Simulation summary

With DFT-r2SCAN, we obtain for VSn4S10 [C2/m, no. 12] a maximum local spin moment of 1.042 μ_B.
Calculations on a neutral Se-on-Mg antisite in a sheet of MgNSe3 (30-atom cell, from the pure elements) with DFT (LDA) (remark: doubtful: it includes the strain energy of another functional's geometry) yield an energy of formation of 3.36 eV.
With SCAN, we obtain for IrRuSe4 [P21/c, no. 14] (remark: doubtful) a density of states within about 0.4 eV of the Fermi energy of 0.469 states/eV per atom.
With DFT-PBEsol, we obtain for Al4PN2As [Amm2, no. 38] a density of states within about 0.4 eV of the Fermi energy of 0.142 states/eV per atom and a ΔH_mix relative to Al4P3As (Amm2) and Al4N3As (Amm2) of 71.88 meV/atom.
With DFT-r2SCAN, we obtain for a (110)-oriented rock-salt barium selenide surface [Fm-3m, no. 225] (thickness t = 9.4 Å) an ionization potential (IP) of 4.13 eV. In experiments on BaSe (cubic, Fm-3m), the ionisation energy is 4.7 eV (298 K, photoelectric threshold).
With DFT (LDA), we obtain for a 2D sheet of ScFeCl6 [R3, no. 146] (1L) a formation energy per atom of -1.64 eV/atom.
With DFT-PBE, we obtain for the (010) surface of M'-YTaO4 [P2/c] (11.1 Å film) an electron affinity (EA) of 3.33 eV.
Calculations on a (110)-oriented Mg2ZnPd surface [Fm-3m, no. 225] (thickness t = 6.9 Å) with DFT-r2SCAN yield a calculated electronic band gap of 0.00 eV.
Calculations on a zinc atom occupying a gallium lattice site (site 2 of 4) in Ca3Ga8 [Immm, no. 71] (6.25% Zn-doped) with DFT-r2SCAN yield a cell parameter a of 4.282 angstrom, a b-axis lattice constant of 4.250 angstrom, a cell length c of 25.62 angstrom, a mean distance between the dopant and its 3 nearest neighbours of 2.446 angstrom and a change in average atomic volume of -0.198 %.
With DFT-PBE, we obtain for a (110)-oriented film of ScAg (thickness t ≈ 10 Å) a WF of 3.60 eV.
With PET-OMat-S (machine-learned potential), we obtain for Ga substituting for Al in YSc2AlN4 [P2/m] (1 in 4) an energy of substitution of 1.77 eV.
Calculations on a (11-20)-oriented ordered MgS0.5Te0.5 surface [P3m1, no. 156] (thickness t = 4.3 Å) with DFT-PBEsol yield a mean nearest-neighbour (NN) spacing of 2.518 angstrom, a z_max − z_min of the slab's atomic positions of 2.804 angstrom and a separation of the closest pair of atoms of 2.340 angstrom.
With DFT-r2SCAN, we obtain for a neutral He interstitial in Na2NBr [P-6m2] (32-atom cell, from the pure elements) (remark: doubtful: it includes the strain energy of another functional's geometry) an energy of formation of 0.29 eV.
With GFN1-xTB (tight binding), we obtain for ordered Sn0.2Si0.3Ge0.5C [C2, no. 5] an average electron effective mass of 0.47 m_0.
With DFT-PBEsol, we obtain for the (110) surface plane of MgO (magnesium oxide) (thickness t = 13.4 Å) an E_surf of 2.36 J/m². Measurements on MgO (Fm-3m) find a mean surface energy of 1.2 J/m² (approximate experimental value).
With DFT-r2SCAN, we obtain for a neutral tellurium vacancy defect (site 3 of 3) in monoclinic niobium ditelluride [C2/m, no. 12] (simulation box of 27 atoms) a density of states within about 0.4 eV of the Fermi energy of 0.481 states/eV per atom.
Calculations on PdP2 [C2/c] with DFT-HSE06 yield a calculated Eg^dir of 1.312 eV.
Calculations on MgSnZn4O6 [Cm, no. 8] with DFT-PBE yield a volume per atom of 13.3 Å³/atom.
With DFT-PBEsol, we obtain for a (11-20)-oriented ordered ZnSe0.2Te0.8 surface [R3m, no. 160] (thickness t = 4.2 Å) a calculated electronic band gap of 2.41 eV.
Calculations on the (100) surface plane of TaTe4 (tantalum tetratelluride) [P4/mcc, no. 124] (thickness t = 13.3 Å) with DFT-r2SCAN yield an E_surf of 0.12 J/m².
Calculations on a (100)-oriented β-NaFeO2-type magnesium silicon nitride surface (thickness t = 13.2 Å) with PET-OMAD-S (machine-learned potential) yield an E_surf of 1.97 J/m².
With DFT-PBE, we obtain for LiCo3Fe3SiGe3 [R3m, no. 160] a density of states within about 0.4 eV of the Fermi energy of 0.804 states/eV per atom, a spin polarization near the Fermi level of -37.73 %, a maximum local spin moment of 1.863 μ_B and a ΔH_mix relative to LiCo3Fe3Ge4 (R3m) and LiCo3Fe3Si4 (R3m) of -3.53 meV/atom.
With WC, we obtain for a (100)-oriented CaAg surface [Cmcm, no. 63] (thickness t = 8.2 Å) (remark: doubtful) a density of states within about 0.2 eV of the Fermi energy of 0.627 states/eV per atom.
With DFT (LDA), we obtain for InGa2Se2S [Cm, no. 8] (remark: doubtful: it includes the strain energy of another functional's geometry) a formation energy per atom of -0.56 eV/atom.
Calculations on the (11-20) surface of PbSnSeTe [R3m] (8.8 Å film) with DFT (LDA) yield an ionization potential (IP) of 4.83 eV.
Calculations on a neutral oxygen vacancy defect (next to 1 Cd and 3 Zn) in ordered Cd0.5Zn0.5O [R3m, no. 160] (simulation box of 28 atoms) with DFT-PBE yield a calculated largest energy gap near the Fermi level of 1.019 eV and a calculated E_gap (HOMO-LUMO) of 1.019 eV.
With MACE-MPA-0 (machine-learned potential), we obtain for ordered Sn0.2Si0.3Ge0.5 [C2, no. 5] a formation energy per atom of 0.06 eV/atom.
Calculations on a (100)-oriented Sc2InN3 surface [C2/m, no. 12] (thickness t = 13.6 Å) with DFT-PBEsol yield an electron affinity (EA) of 3.39 eV.
With PBE+D3(BJ), we obtain for a strontium atom occupying a potassium lattice site (10-fold site) in K4HgP2 [R-3m, no. 166] (substituted fraction x = 1/16) (remark: doubtful: it includes the strain energy of another functional's geometry) an energy of substitution of -0.31 eV.
Calculations on a (010)-oriented RuAs4 surface [P21/c, no. 14] (thickness t = 7.6 Å) with r²SCAN+rVV10 (remark: doubtful: it includes the strain energy of another functional's geometry) yield an E_surf of 1.51 J/m².
Calculations on the (11-20) surface of Ga2CO [R3m] (9.9 Å film) with DFT-r2SCAN yield an E_surf of 1.21 J/m².
Calculations on a mercury atom occupying a gallium lattice site (next to 2 As and 2 Sb) in ordered Ga0.5Al0.5As0.5Sb0.5 [Cm, no. 8] (substituted fraction x = 1/8) with DFT (LDA) (remark: doubtful: it includes the strain energy of another functional's geometry) yield an energy of substitution of 0.93 eV.